| compound | case | theory | binding energy of the two layers [J/m²] |
|---|---|---|---|
| nickel dioxide | atomically thin sheet, bilayer, parallel stacking, O above subsurface O | PET-OMAD-S+D3(BJ) (machine-learned potential) | 0.413 |
| PbAt2 | atomically thin sheet, bilayer, 0° twist, At atop Pb | r2SCAN+rVV10+SOC | 0.215 |
| ordered InSe0.5S0.5 | atomically thin sheet, bilayer, 0° twist, S atop In | rev-vdW-DF2 | 0.250 |
| GaSe | sheet, two layers, parallel, Se over a deeper Se | r2SCAN+D3(BJ) | 0.248 |
| boron monoselenide | atomically thin sheet, bilayer, 180° twist, Se above a hollow site | LDA | 0.105 |
| silicon phosphide | atomically thin sheet, bilayer, 0° twist, P atop Si | rVV10 | 0.358 |
| ordered In0.5Ga0.5Se | atomically thin sheet, bilayer, 180° twist, Se above a hollow site | LDA | 0.158 |
| CaTlSCl | sheet, two layers, parallel, Tl over Cl | r2SCAN+rVV10 | 0.110 |